Computed values

crystal  system  functional  remark  result
Cd on Ga's site in free-standing monolayer GaSe  -  r2SCAN+rVV10  not checked against measurements  formation energy when neutral (from hcp Cd and solid Ga) 1.25 eV
Ni substituting for Al at the Σ7 (321)[-111] symmetric tilt grain boundary in CsCl-type NiAl  substituting on the most compressed Al site, one antisite atom per 0.92 nm²  r2SCAN  not checked against measurements  segregation energy from a substitutional site in bulk NiAl (negative if bound) -0.45 eV
C/Ru(0001) adlayer system with atomic C  1.02 nm² surface supercell  optB88-vdW//rev-vdW-DF2  -  mean formation energy per adsorbate (1.0 per nm², against CH4(g) and H2(g)) 1.15 eV; mean formation energy per adsorbate (3.9 per nm², against CH4(g) and H2(g)) 1.30 eV; mean formation energy per adsorbate (5.9 per nm², against CH4(g) and H2(g)) 1.52 eV; mean formation energy per adsorbate (7.9 per nm², against CH4(g) and H2(g)) 1.73 eV; mean formation energy per adsorbate (9.8 per nm², against CH4(g) and H2(g)) 1.97 eV; mean formation energy per adsorbate (11.8 per nm², against CH4(g) and H2(g)) 2.22 eV
electron-impact fragmentation of IrHCl2 gas into the cation IrHCl⁺ and the atomic anion Cl⁻  -  r2SCAN-D4//ωB97X-D3(BJ)  not checked against measurements  thermochemical threshold energy at 0 K 9.47 eV
CHCHCHCHCCHCHCH(ads) → CHCHCHCHC(ads) + CHCHCH(ads) on Al-terminated theta-CuAl2(001)  -  optB88-vdW//rev-vdW-DF2  not checked against measurements  reaction energy (each species adsorbed separately) -0.28 eV
gas-phase abstraction Ru(cymene)(tmm) + CH3 → Ru(cyclo[C(C(CH3)2)CHCHC(CH3)CHCH])(tmm) + CH4  cymene: p-cymene, tmm: trimethylenemethane  transition-state theory with Eckart tunneling on PBE0-D3(BJ)//ωB97X-D3(BJ)  not checked against measurements  log10 of the rate constant in cm³ molecule⁻¹ s⁻¹ (100 °C, high-pressure limit) -15.7; log10 of the rate constant in cm³ molecule⁻¹ s⁻¹ (200 °C, high-pressure limit) -15.2; log10 of the rate constant in cm³ molecule⁻¹ s⁻¹ (300 °C, high-pressure limit) -14.9; log10 of the rate constant in cm³ molecule⁻¹ s⁻¹ (400 °C, high-pressure limit) -14.6
polar orthorhombic Hf0.5Zr0.5O2 (space group 29) with cation-site Y at 6.25% and compensating O vacancies on 1.56% of the O sublattice  ε = +3% (biaxial), (111) film, Hf15Zr15Y2O63 SQS supercell, uniform P reversal along the tetragonal-mediated path  LDA  not checked against measurements; the tetragonal structure is distorted  switching barrier 12.7 meV per formula unit; energy of the reversed state relative to the start, with the dopants left in place 6.8 meV per formula unit; spontaneous polarization (half the charge switched along c) 41.2 μC/cm²
Si substituting for Co at the Σ3 (112)[1-10] symmetric tilt grain boundary in fluorite CoSi2  0.96 solute atoms per nm²  r2SCAN  not checked against measurements  segregation energy from the same sort of site in bulk CoSi2 (negative if bound) (most stable site) -0.46 eV